DFT results

Formula & Case & Functional & Remark & Result \\
\hline
amorphous InGaZnO4 & O atom (of a hydroxyl; neighbours Ga at 1.96 Å (which has 5 O), Zn at 2.12 Å (4 O), In at 2.40 Å (5 O); H at 0.996 Å; 1.0 Å from the defect) at interstitial H (charge +1; as a hydroxyl; nearest metals Ga at 2.5 Å, Zn at 2.6 Å, Zn at 2.7 Å, In at 2.7 Å and Zn at 3.1 Å) & LAK on r2SCAN geometries & such values missed their lab check; a learned potential made the glass; the sign means little, as η is near 1 & nuclear quadrupole coupling constant C_Q of ¹⁷O 4.84 MHz; η$_{Q}$ 1 \\
amorphous InGaZnO_x (In/Ga/Zn molar ratio 1/1/4) & O atom (bonded to 1 Ga and 2 Zn; to 1 In, 1 Ga and 2 Zn without the defect; 2.44 Å from the defect) at an O vacancy (charge +2; the missing O was bonded to 4 Zn; nearest metals Zn at 2.0 Å, Zn at 2.1 Å, Zn at 2.2 Å, Zn at 2.8 Å and Zn at 3.3 Å) & HSE06 on r2SCAN geometries & such values missed their lab check; a learned potential made the glass & nuclear quadrupole coupling constant C_Q of ¹⁷O 4.11 MHz \\
amorphous InGaZnO_x (In/Ga/Zn molar ratio 1/4/1) & O atom (bonded to 1 In and 2 Ga; 3.47 Å from the defect) at an O vacancy holding two H (charge +2; as one H on metal and a hydroxyl; the missing O was bonded to 1 In and 2 Ga; nearest metals Ga at 1.6 Å, Ga at 2.0 Å, In at 2.6 Å, Ga at 3.2 Å and Ga at 3.3 Å) & LAK on r2SCAN geometries & such values missed their lab check; a learned potential made the glass & nuclear quadrupole coupling constant C_Q of ¹⁷O 3.58 MHz \\
amorphous InGaZnO_x (In/Ga/Zn molar ratio 3/1/2) & O atom (bonded to 3 In and 1 Zn; 3.00 Å from the defect) at an O vacancy holding one H (charge +1; as H on metal; the missing O was bonded to 3 In; nearest metals In at 2.0 Å, In at 2.0 Å, In at 2.2 Å, Ga at 3.5 Å and Zn at 3.7 Å) & DFT (r2SCAN) & such values missed their lab check; a learned potential made the glass; the sign means little, as η is near 1 & nuclear quadrupole coupling constant C_Q of ¹⁷O 1.68 MHz; η$_{Q}$ 0.90 \\
amorphous InGaZnO_x (In/Ga/Zn molar ratio 5/1/3) & O atom (bonded to 2 In and 2 Zn; 2.84 Å from the defect) at an O vacancy (charge +2; the missing O was bonded to 1 Ga and 2 Zn; nearest metals Zn at 2.4 Å, Ga at 2.5 Å, Zn at 2.7 Å, Zn at 3.0 Å and Zn at 3.4 Å) & LAK on r2SCAN geometries & such values missed their lab check; a learned potential made the glass; includes a lasting rearrangement of the glass & nuclear quadrupole coupling constant C_Q of ¹⁷O -1.55 MHz \\
amorphous InGaZnO_x (In/Ga/Zn molar ratio 4/1/1) & O atom (bonded to 1 In, 2 Ga and 1 Zn; 3.05 Å from the defect) at an O vacancy holding one H (charge -1; as H on metal; the missing O was bonded to 2 In and 1 Ga; nearest metals In at 1.7 Å, In at 1.8 Å, In at 2.1 Å, In at 3.0 Å and In at 3.6 Å) & HSE06 on r2SCAN geometries & such values missed their lab check; a learned potential made the glass; it may ionize in a larger cell; metals trap two of the electrons, and in HSE06 such forms are almost never as stable as charge +1 & nuclear quadrupole coupling constant C_Q of ¹⁷O 4.81 MHz \\
a-In-Zn-O (cation ratio In:Zn = 1:3) & O atom (bonded to 2 In and 1 Zn; 3.23 Å from the defect) at interstitial H (charge -1; as H on metal; nearest metals Zn at 1.7 Å, In at 1.9 Å, Zn at 2.6 Å, Zn at 2.8 Å and Zn at 3.2 Å) & LAK on r2SCAN geometries & such values missed their lab check; a learned potential made the glass; usually not the lowest form at this charge & nuclear quadrupole coupling constant C_Q of ¹⁷O 2.94 MHz \\
a-Ga$_{2}$O$_{3}$ & O atom (neighbours Ga at 1.83 Å (which has 4 O), Ga at 1.90 Å (4 O), Ga at 2.06 Å (5 O); 2.39 Å from the defect) at an O vacancy holding one H (charge +1; as H on metal; the missing O was bonded to 4 Ga; nearest metals Ga at 1.8 Å, Ga at 2.1 Å, Ga at 2.2 Å, Ga at 2.3 Å and Ga at 3.4 Å) & HSE06 on r2SCAN geometries & such values missed their lab check; a learned potential made the glass & nuclear quadrupole coupling constant C_Q of ¹⁷O 6.69 MHz; η$_{Q}$ 0.26 \\
amorphous InGaZnO_x (In/Ga/Zn molar ratio 4/2/3) & O atom (bonded to 2 In, 1 Ga and 1 Zn at 1.84 to 2.43 Å), defect-free, melt-quenched sample 6 & DFT (r2SCAN) & such values missed their lab check; a learned potential made the glass & nuclear quadrupole coupling constant C_Q of ¹⁷O 3.18 MHz; η$_{Q}$ 0.44 \\
amorphous InGaZnO_x (In/Ga/Zn molar ratio 3/2/1) & O atom (of a hydroxyl; neighbours In at 2.15 Å (which has 6 O), In at 2.19 Å (5 O), Zn at 2.42 Å (5 O); H at 0.985 Å; 0.98 Å from the defect) at interstitial H (charge +1; as a hydroxyl; nearest metals In at 2.4 Å, In at 2.6 Å, Ga at 2.6 Å, Ga at 2.6 Å and Zn at 2.7 Å) & LAK on r2SCAN geometries & such values missed their lab check; a learned potential made the glass & nuclear quadrupole coupling constant C_Q of ¹⁷O -5.29 MHz; η$_{Q}$ 0.62 \\
amorphous InGaZnO_x (In/Ga/Zn molar ratio 1/3/2) & O atom (bonded to 1 In and 2 Ga; 1.66 Å from the defect) at interstitial H (charge +1; as a hydroxyl; nearest metals Ga at 2.4 Å, Ga at 2.5 Å, Ga at 2.5 Å, Ga at 2.7 Å and In at 3.2 Å) & HSE06 on r2SCAN geometries & such values missed their lab check; a learned potential made the glass; the sign means little, as η is near 1 & nuclear quadrupole coupling constant C_Q of ¹⁷O 3.95 MHz \\
amorphous InGaZnO_x (In/Ga/Zn molar ratio 2/1/1) & O atom (bonded to 3 In and 1 Zn at 1.99 to 2.28 Å), defect-free, melt-quenched sample 6 & HSE06 on r2SCAN geometries & such values missed their lab check; a learned potential made the glass & nuclear quadrupole coupling constant C_Q of ¹⁷O -2.36 MHz \\